Calculations on the (001) surface of AlAsS4 (P-42c) with DFT-r2SCAN yield an ionization potential of 6.71 eV. With DFT-r2SCAN, we obtain for ordered ZnSe₀.₅S₀.₅ (I-42d, tetragonal) a shear modulus of 33 GPa and a Young's modulus of 85 GPa. With RPBE, we obtain for the (0001) surface of Mo2N (P63/mmc) (slab: large) an adsorption energy of H by RPBE of -0.55 eV, an adsorption energy of N by RPBE of -1.12 eV and an adsorption energy of H less that of N by RPBE of 0.57 eV. With DFT-r2SCAN, we obtain for Bi₂O₃ (bismuth(III) oxide) (Ia-3, cubic) a density of 9.02 g/cm³, an energy above competing phases of 114 meV/atom and a cohesive energy of 3.79 eV/atom. Experimentally, Bi2O3 (P21/c) has a cohesive energy of 1735.6 kJ/mol (298 K, standard enthalpy of atomisation). Experimentally, Bi2O3 (α (bismite), P21/c) has a density of 9.37 g/cm³ (calculated from unit cell, X-ray density). Calculations on the LiCuZnGeS₄(010) surface (Pc, monoclinic) with the study of adsorption in HSE06 (starting from r2SCAN's structures) yield an adsorption energy of CO by HSE06 of -0.49 eV. With DFT-r2SCAN, we obtain for Mo₂ReSi₆ (I4/mmm, tetragonal) a formation energy of -0.39 eV per atom. Calculations on a H interstitial (Hᵢ) in ilmenite-type magnesium metastannate with the study of a defect in DD-RSH-CAM (with r2SCAN+rVV10's lattice and size correction) yield an interstitial hydrogen's donor level below the conduction-band bottom, by DD-RSH-CAM of 0.52 eV, a defect's acceptor level by DD-RSH-CAM, above the valence-band top of 5.72 eV, a defect's deepest level by DD-RSH-CAM, from the nearer band edge of 0.52 eV and a formation energy of interstitial H⁺ at the valence-band top, from H2 gas, by DD-RSH-CAM of -3.33 eV. With DFT-HSE06, we obtain for Th₂NiPtSn₂ (P-4m2, tetragonal) a theoretical band gap of 0.58 eV.